First-principles data

Task: estimate the HSE06 ΔSCF on r²SCAN+rVV10 geometries result for a surface Mg atom (bonded to 5 O, and to O of the adsorbate; 0.1 Å above the adsorbate-free surface's top heavy atom) beside intact adsorbed acetic acid on clean MgO(100) (surface coverage 0.71 nm⁻²) (remark: at best metastable, as a reacted form is lower).
Answer: Mg 2p3/2 chemical shift referenced to the substrate's own Mg 2p3/2 line 0.63 eV